Simulation summary

Compound & Case & Theory & Remark & Energy required to form the defect in charge state 0 [eV] \\
\hline
interstitial N$_{2}$ in an amorphous In–Ga–Zn oxide with atomic ratio In:Ga:Zn = 2:3:1 & E$_{F}$ = E$_{CBM}$, with respect to N$_{2}$(g), site bordering a void, geometry at charge 0: N$_{2}$ molecule, both N atoms without metal bonds & DD-PBE0 & a learned potential made the glass; not checked against measurements; without dispersion; one site in one model & 1.68 \\